Gd2 S1 Se1 [R$\bar{3}$m] by PBEsol => ΔH$_{f}$ -2.08 eV atom⁻¹
HfSnO$_{4}$ [Cmmm], -1.5% [010] uniaxial strain by GW (G0W0 from PBEsol) => computed E$_{g}$ 3.78 eV
LaNbO$_{4}$ (lanthanum niobate) [I4$_{1}$/a], +0.5% (001) biaxial strain by PBE => out-of-plane strain normal to (001) -0.447 %
ScPb2TaO6 [Pmm2] by PBEsol => a 4.012 Å, b 8.116 Å, lattice constant c 4.168 Å, D$_{calc}$ 9.009 g/cc, average nearest-neighbor distance 2.049 Å